Task: estimate the DFT (r2SCAN) result for Zr-substituted Pca2₁ HfO2, 75% of cation sites (stress-free, one SQS (Zr24Hf8O64), homogeneous switching, polar layers become spacers and spacers become polar) (remark: not checked against measurements).
Answer: energy of the switched state referenced to the as-built state, dopants staying on the same sites 0.1 meV per formula unit and half of the polarisation reversal 2P_s along the c-axis 51.9 μC/cm2

Task: estimate the hybrid DFT (HSE06) result for AlAs coherently strained to GaAs(001) (at interface 1) (remark: this method missed its lab check).
Answer: valence band offset (VBM of GaAs less that of AlAs) 0.51 eV

Task: estimate the RPBE result for Mn diffusion along the Σ5 (210)[001] symmetric tilt grain boundary in fcc Cu (remark: the same calculation in r2SCAN missed its lab check).
Answer: energy of substitutional Mn above the most favourable Mn configuration there 0.00 eV, ΔE(Mn_Cu–V_Cu) vs. the lowest-energy Mn configuration there 0.16 eV and ΔE of the Mn interstitial or interstitialcy vs. the most stable Mn configuration there 0.18 eV

Task: estimate the hybrid DFT (HSE06) result for the N(O)-N(O) associate in β-gallium sesquioxide [C2/m, monoclinic] (ground-state configuration in each charge state) (remark: not checked against measurements).
Answer: relaxation volume in charge state 0 2.4 Å³, formation energy sensitivity to equibiaxial tensile strain in the (001) plane for the defect with charge 0, ∂E_form/∂ε -188 meV/% and ∂E_form/∂ε for [100] uniaxial loading with free lateral relaxation, tensile strain positive, charge 0 -86 meV/%

Task: estimate the r2SCAN+rVV10 result for perovskite-phase RbTaO3 (stress-free, space group Amm2, pseudocubic axes a ≤ b ≤ c) (remark: not checked against measurements; functionals disagree on whether it's polar; the cell is polar, so this may be a frozen ferroelectric's response; one mode may be slightly unstable; the soft mode is very sensitive to the pseudopotentials).
Answer: ionic polarisation (point-charge model, formal valences) 12.6 μC/cm2

Q: What does vdW-DF2 give for SiH2Cl2 on the 0.25 ML fcc-O (2×2) precovered Ir(111) surface (coverage 0.98 per nm², reacted: split into SiHCl (on Ir and O), OH (with O from the surface, unbound) and Cl (on Ir), 1 Si-H and 1 Si-Cl bonds opened) (remark: not checked against measurements; other products may be lower)?
A: The ΔE_ads, reactive, from the gas phase (exothermic < 0) is -2.08 eV.

Q: What does binary-encounter-Bethe (BEB) theory on Hartree-Fock orbitals with an ωB97M-V threshold give for gaseous RuO (name: ruthenium monoxide) (remark: not checked against measurements; Hartree-Fock's electronic state may differ from DFT's)?
A: The total cross section for ionization by electron impact at 70 eV is 6.85 Å², the total cross section for ionization by electron impact at 100 eV is 6.82 Å², the total cross section for ionization by electron impact at 200 eV is 5.70 Å², the total cross section for ionization by electron impact at 500 eV is 3.52 Å² and the total cross section for ionization by electron impact at 1000 eV is 2.18 Å².

Task: estimate the r2SCAN on r2SCAN+rVV10 geometries result for the reaction Si-O + H2 → Si-H + H-O of one molecule with one Si-O bond in Si2N2O glass (at one 1.68 Å bond in a bridge with Si–O–Si angle 89°, chosen for an energetically low product, nearest neighbours 3 O and 1 N for the attacked Si and 2 Si for the leaving O) (remark: the same calculation in r2SCAN+rVV10 missed its lab check on reaction energies; a learned potential made the glass; other bonds change too).
Answer: reaction energy relative to the gas-phase molecule and the pristine glass (negative = exothermic) 0.04 eV

Q: What does r2SCAN+rVV10 in VASP give for F2(ads) on surface-fluorinated α-phase Al2O3(0001) with 15.3 bridging F per 100 Å² (adsorbed as the whole molecule, 0.73 per square nanometre) (remark: not checked against measurements)?
A: The adsorbate binding energy Eb (more negative = stronger binding) is -0.12 eV.

Q: What does r2SCAN+rVV10 give for ZrO2 (polar orthorhombic, No. 29) doped with Ga and Ta on 12.5% and 12.5% of the cation sites respectively (fully relaxed, single Zr24Ga4Ta4O64 SQS)?
A: The average Bader charge per Ga atom is 2.01 e, the average Bader charge per Zr atom is 2.69 e, the average Bader charge per Ta atom is 3.03 e and the average Bader charge per O atom is -1.32 e.

Q: What does PBEsol on HSE06 geometries give for interstitial H (charge -1; 8.2 Å into the Si from the interface; nearest its centre are H at 0.0 Å, Si at 1.7 Å and Si at 2.4 Å) in a stack of SiO2-on-silicon system with (110) substrate orientation (remark: atoms' shifts narrowly missed their lab check; one small model of the interface)?
A: The defect-induced Si 2p core-level binding energy shift (initial-state approximation, mean of 5 atoms at 4.4 Å from the defect centre) is -0.25 eV.

Task: estimate the transition-state theory on optB88-vdW//r2SCAN+rVV10 (no better than guessing on published processes) result for the initial uptake of HfCl4 after the inhibitor acetylacetone (enol) (100 Pa; a full layer wherever it stays) on bare C54-TiSi2(001) versus amorphous SiO2 with 4.1 OH per nm² (precursor at 10 Pa) (remark: r2SCAN+rVV10 missed its lab check on sticking probabilities; first steps on ideal surfaces, not a film's selectivity; one patch of a glass that a learned potential made; the limits are for a further step that takes 1 s or no time; the slab has a lower form; this approach missed its lab check on selectivity; uptake on TiSi2(001) may be too high).
Answer: lower-bound log₁₀ uptake-rate ratio, TiSi2(001)/SiO2, at 150 °C -21.5, lower-bound log₁₀ uptake-rate ratio, TiSi2(001)/SiO2, at 250 °C -20.8, lower-bound log₁₀ uptake-rate ratio, TiSi2(001)/SiO2, at 350 °C -20.2, log10(r_TiSi2(001)/r_SiO2) upper bound (150 °C) -12.8, log10(r_TiSi2(001)/r_SiO2) upper bound (250 °C) -11.3 and log10(r_TiSi2(001)/r_SiO2) upper bound (350 °C) -10.1

Task: estimate the r2SCAN+rVV10 result for FE Hf0.5Zr0.5O2(111) (Pca2_1) between (111)-oriented platinum plates with no voltage across them (6 cation planes thick, ordered alloy, fcc Pt strained to fit the film, abrupt single-domain model, polarization counted from cubic fluorite, at the interface that the polarization points toward) (remark: not checked against measurements; an electrode reconstructed).
Answer: number of contacts from film O to electrode Pt, normalized by interface area 4.4 per nm², minimum distance between O in the film and Pt in the electrode 2.06 Å, mean contact distance d(O_film–Pt_electrode) 2.07 Å, number of contacts from film Hf to electrode Pt, normalized by interface area 15.5 per nm², minimum distance between Hf in the film and Pt in the electrode 2.87 Å and mean contact distance d(Hf_film–Pt_electrode) 3.35 Å

Q: What does DFT (r2SCAN) give for diffusion of interstitial silver in tantalum disilicide [P6222, hexagonal]?
A: The transition-state silver magnetic moment is 0.0 μ_B, the relaxation volume at the saddle point is 22.9 Å³, the shortest Ag-Si interatomic distance at the saddle point is 2.58 Å and the shortest Ag-Ta interatomic distance at the saddle point is 2.71 Å.

Q: What does PBE0-D3(BJ)/SMD//B3LYP-D4 give for the aqueous cleavage of the Si-O bond of Si(OH)2F-OSiH3 (a cluster model of SiO2) by water (helped by acetic acid) (associative attack at 1 molar etchant, with 3 more water molecules included explicitly) (remark: this method missed its lab check)?
A: The largest free energy barrier at 25 °C measured from the reactants or any preceding minimum is 56.8 kJ/mol and the log10(k_Eyring/s⁻¹) per bond at 25 °C with 1 mol/L etchant is 2.8.

Task: estimate the r2SCAN-D4//ωB97X-D3(BJ) result for the gas-phase dissociation 4-CF3C6H4NH2 → C6H6N (SMILES Nc1cc[c]cc1) + CF3 (parent molecule: 4-(trifluoromethyl)aniline) (remark: not checked against measurements).
Answer: bond dissociation energy (BDE) at 0 K 4.50 eV

Q: What does BEEF-vdW on rescaled rev-vdW-DF2 geometries give for one aluminum atom incorporated on the silicon sublattice in the outermost plane of the silicon-terminated (110) face of Mo3Si (remark: the same calculation in rev-vdW-DF2 missed its lab check on pure metals)?
A: The E_sub (Al replacing Si, solid Al and Si as references) is 0.59 eV and the seg. energy (ref. like site at depth 3.2 Å, negative favors this site) is 0.35 eV.

Task: estimate the DFT (r2SCAN) result for Sn on Ga's site next to interstitial F in wurtzite GaN [P63mc] (charge 0).
Answer: q_Bader(N) averaged over 3 atoms 2.0 Å from the defect center -1.60 e, q_Bader(Ga) averaged over 2 atoms 2.5 Å from the defect center 1.69 e, Bader charge of one Ga atom 2.7 Å from the defect center 1.61 e, Bader charge of one Ga atom 2.8 Å from the defect center 1.61 e, q_Bader(N) averaged over 3 atoms 3.0 Å from the defect center -1.59 e and Bader charge of one N atom 3.1 Å from the defect center -1.60 e

Task: estimate the r2SCAN-D4//PBE0-D3(BJ) result for the gas-phase reaction [Mg(NMe2)2]2 → 2 Mg(NMe2)2 (remark: not checked against measurements).
Answer: 298 K dissociation enthalpy 255.4 kJ/mol

Q: What does PBE0-D3(BJ) give for the gas-phase reaction AlH2(NHtBu) → AlH2(NH2) + Me2C=CH2 (remark: not checked against measurements)?
A: The enthalpy of activation, ΔH‡, at T = 298 K for one step is 298.0 kJ/mol and the ΔS^‡ for one step at 298 K, 1 bar is 3 J/(mol K).

Task: estimate the hybrid DFT (HSE06) result for Hf on Ga's site near the interface of amorphous Al2O3 on amorphous InGa3Zn2O8 (2.2 Å into the amorphous InGa3Zn2O8 from interface 1) (remark: one site in one model; shallow levels aren't counted).
Answer: q for E_VBM ≤ EF ≤ E_CBM in a-InGa3Zn2O8 1 e

Q: What does scalar-relativistic CCSD(T) give for the isolated neutral Ti–Ni diatomic system (lowest-energy electronic solution found, vs. two non-interacting atoms) (remark: not checked against measurements)?
A: The interaction energy ΔE_int at 0.2 Å is 11333.1 eV, the interaction energy ΔE_int at 0.25 Å is 6890.6 eV, the interaction energy ΔE_int at 0.3 Å is 4416.1 eV, the interaction energy ΔE_int at 0.4 Å is 2113.1 eV, the interaction energy ΔE_int at 0.45 Å is 1538.2 eV and the interaction energy ΔE_int at 0.5 Å is 1086.8 eV.

Task: estimate the r2SCAN+rVV10 result for EtNH2 adsorbed on bare anatase TiO2(101) (adsorbed as the whole molecule, 0.86 per square nanometre).
Answer: adsorbate binding energy Eb (more negative = stronger binding) -1.52 eV

Q: What does scalar-relativistic r2SCAN give for the isolated neutral F–Br diatomic system (lowest-energy state found, ratio of the interatomic potential to the unscreened nuclear repulsion) (remark: not checked against measurements)?
A: The screening function at an interatomic distance of 0.45 Å is 0.0871, the screening function at an interatomic distance of 0.5 Å is 0.0717, the screening function at an interatomic distance of 0.6 Å is 0.0499, the screening function at an interatomic distance of 0.7 Å is 0.0345, the screening function at an interatomic distance of 0.8 Å is 0.0228 and the screening function at an interatomic distance of 0.9 Å is 0.0145.